trigonal BiGeSbO$_6$ (space group No. 163)
functional: hybrid DFT (HSE06)
optical dielectric constant: 4.42
n: 2.10
optical anisotropy Δn: 0.006
normal-incidence reflectivity from ε$_∞$: 0.126
electronic part of the polarisability (α$_{el}$): 14.6 Å³ per formula unit

anti-Ruddlesden–Popper Bi$_2$Ca$_4$O
functional: r2SCAN and r2SCAN+rVV10
optical dielectric constant: 8.69
ionic dielectric constant: 17.1
n: 2.95
optical anisotropy Δn: 0.129
normal-incidence reflectivity from ε$_∞$: 0.243
electronic part of the polarisability (α$_{el}$): 31.4 Å³ per formula unit

Cd4Te3S (space group Pmm2)
functional: hybrid DFT (HSE06)
optical dielectric constant: 6.69
n: 2.59
optical anisotropy Δn: 0.019
normal-incidence reflectivity from ε$_∞$: 0.196
electronic part of the polarisability (α$_{el}$): 39.9 Å³ per formula unit

BaS3 (space group P-421m)
functional: hybrid DFT (HSE06)
optical dielectric constant: 5.30
n: 2.30
optical anisotropy Δn: 0.145
normal-incidence reflectivity from ε$_∞$: 0.156
electronic part of the polarisability (α$_{el}$): 13.8 Å³ per formula unit